Within r2SCAN+rVV10, pyrite-type MgSe2 is found to have a mass per unit volume of 4.53 g/cc, an E_hull (compound itself excluded from the hull) of -22 meV per atom and a cohesive energy Ec of 3.41 eV atom⁻¹.
Within DFT (r2SCAN), orthorhombic TmNiO3 (Pnma, orthorhombic) is found to have a mass per unit volume of 8.99 g/cc and an E_hull (compound itself excluded from the hull) of -42 meV per atom.
orthorhombic V4O9 (Pnma, orthorhombic) was studied in DFT (r2SCAN), where its mass per unit volume equals 3.85 g/cc, its E_hull (compound itself excluded from the hull) equals 7 meV per atom, its cohesive energy Ec equals 5.96 eV atom⁻¹ and its DOS at EF equals 0.11 per eV per atom. As measured, it has a density of 3.77 g/cm³ (orthorhombic, X-ray density).
Within DFT (r2SCAN), cubic Fe21Al2B6 (Fm-3m, cubic) is found to have a mass per unit volume of 7.05 g/cc, an E_hull (compound itself excluded from the hull) of 44 meV per atom, a cohesive energy Ec of 5.07 eV atom⁻¹ and a DOS at EF of 0.60 per eV per atom.
rhombohedral Ho3ScO6 (R-3, rhombohedral) was studied in r2SCAN+rVV10, where its mass per unit volume equals 7.67 g/cc and its E_hull (compound itself excluded from the hull) equals -7 meV per atom.
Within DFT (r2SCAN), rhombohedral Tl2Sr(CO3)2 (R-3m, rhombohedral) is found to have a mass per unit volume of 5.83 g/cc, an E_hull (compound itself excluded from the hull) of 30 meV per atom and a cohesive energy Ec of 5.23 eV atom⁻¹.
Within DFT (r2SCAN), ZrNi15Sn4 (P4/mmm) is found to have a mass per unit volume of 9.54 g/cc, an E_hull (compound itself excluded from the hull) of 12 meV per atom, a cohesive energy Ec of 4.58 eV atom⁻¹ and a DOS at EF of 0.43 per eV per atom.
Within DFT (r2SCAN), hexagonal V2RhC (P6_3/mmc, hexagonal) is found to have a mass per unit volume of 7.92 g/cc, an E_hull (compound itself excluded from the hull) of 14 meV per atom, a cohesive energy Ec of 6.15 eV atom⁻¹ and a DOS at EF of 0.77 per eV per atom.
Within r2SCAN+rVV10, orthorhombic Ba5Ga6O14 (Cmc2_1, orthorhombic) is found to have a mass per unit volume of 5.53 g/cc, an E_hull (compound itself excluded from the hull) of 36 meV per atom and a cohesive energy Ec of 5.32 eV atom⁻¹.
O-form P2O5 was studied in DFT (r2SCAN), where its mass per unit volume equals 2.66 g/cc, its E_hull (compound itself excluded from the hull) equals 7 meV per atom and its cohesive energy Ec equals 5.11 eV atom⁻¹. Experiment gives P2O5 (Fdd2) a density of 2900 kg/m³, or 2.9 g/cm³ (three-dimensional framework form). Experiment gives P4O10 (phase not stated) a cohesive energy of 6734.3 kJ/mol (enthalpy of atomisation at 298 K).
Within r2SCAN+rVV10, rhombohedral CdAlSbS (R3m, rhombohedral) is found to have a mass per unit volume of 4.51 g/cc, an E_hull (compound itself excluded from the hull) of 36 meV per atom and a cohesive energy Ec of 3.29 eV atom⁻¹.
cubic Ti4As3 (I-43d, cubic) was studied in DFT (PBEsol), where its mass per unit volume equals 6.32 g/cc, its E_hull (compound itself excluded from the hull) equals 6 meV per atom and its DOS at EF equals 0.82 per eV per atom.
orthorhombic NbSi (Pnma, orthorhombic) was studied in DFT (r2SCAN), where its mass per unit volume equals 6.54 g/cc, its E_hull (compound itself excluded from the hull) equals 60 meV per atom, its cohesive energy Ec equals 6.14 eV atom⁻¹ and its DOS at EF equals 0.54 per eV per atom.
Within r2SCAN+rVV10, rhombohedral CsSbO3 (R-3, rhombohedral) is found to have a mass per unit volume of 5.43 g/cc, an E_hull (compound itself excluded from the hull) of -1 meV per atom and a cohesive energy Ec of 4.19 eV atom⁻¹.
Ti4Os5Al (P4/mmm) was studied in DFT (r2SCAN), where its mass per unit volume equals 13.49 g/cc, its E_hull (compound itself excluded from the hull) equals 2 meV per atom, its cohesive energy Ec equals 7.05 eV atom⁻¹ and its DOS at EF equals 0.24 per eV per atom.
triclinic Ba3SrSb2O9 (P-1, triclinic) was studied in DFT (r2SCAN), where its mass per unit volume equals 5.99 g/cc, its E_hull (compound itself excluded from the hull) equals -42 meV per atom and its cohesive energy Ec equals 5.11 eV atom⁻¹.